r2SCAN predicts that a Sb substitutional on As in gallium(III) arsenide (neutral) has a displacement of Sb from the lattice site of 0.00 Å.
r2SCAN gives a Sb substitutional on C in 4H-carborundum (4H polytype, hexagonal (h) C site, charge +1) a displacement of Sb from the lattice site of 0.02 Å.
r2SCAN predicts that Sb on Ga's site in wurtzite GaN (space group P63mc) (neutral) has a displacement of Sb from the lattice site of 0.11 Å.
r2SCAN gives a Sb substitutional on Zn in zinc(II) oxide (charge +3) a displacement of Sb from the lattice site of 0.06 Å.
r2SCAN predicts that a Sb substitutional on Ga in corundum-type gallia (charge +2) has a displacement of Sb from the lattice site of 0.09 Å.
r2SCAN predicts that a Sb substitutional on Zr in m-zirconium oxide (charge +1) has a displacement of Sb from the lattice site of 0.16 Å.
r2SCAN predicts that Sb on In's site in ZnInGaO4 (space group R3m) (ordered model, charge +2) has a displacement of Sb from the lattice site of 0.03 Å.
r2SCAN predicts that a Sb substitutional on Sn in rutile stannic oxide (charge +1) has a displacement of Sb from the lattice site of 0.00 Å.
r2SCAN predicts that a Sb substitutional on Si in β-trisilicon tetranitride (charge +1) has a displacement of Sb from the lattice site of 0.09 Å.